Computed values

Formula; Case; Theory; Remark; ΔE_IS vs. DB⁰ + HCl(g) [eV]
Ga dangling bond (back-bonds to two As and one O) near Al2O3 on In0.5Ga0.5As(001) with a cation-terminated surface; 0.5 Å into the In0.5Ga0.5As from interface 1, the upper cation-terminated (001) face of In0.5Ga0.5As against Al2O3, total charge 0, reaction: among the atoms of Ga• + HCl, a step that breaks As-In, In-O, O-Al and Cl-H and forms In-O, In-Cl, Ga-H and Al-O; DFT-r2SCAN; "one path at one site in one model; an end point may not be fully relaxed; the reactants have a lower arrangement; not checked against measurements"; -0.08
Ga dangling bond back-bonded to three N atoms near the interface of SiO2 on the polar faces of GaN; 0.7 Å into the GaN from interface 1, the Ga face, (0001), of GaN against SiO2, total charge 0, reaction: Ga• + HCl → Ga-Cl + H; DFT-r2SCAN; "one path at one site in one model; the released atom ends up bonded, not free; an end point may not be fully relaxed; the path dips below its start; not checked against measurements"; 0.47
near-interface Si dangling bond (back bonds: 2 Si, 1 O) in HfSiO4 on Si(001); 0.7 Å into the Si from interface 1, the upper (001) face of Si against HfSiO4, total charge 0, reaction: among the atoms of Si• + HCl, a step that breaks O-Hf and O-H and forms Si-H and Si-Cl; r²SCAN+rVV10; "one path at one site in one model; the start was held apart, and is no minimum; not checked against measurements"; 0.31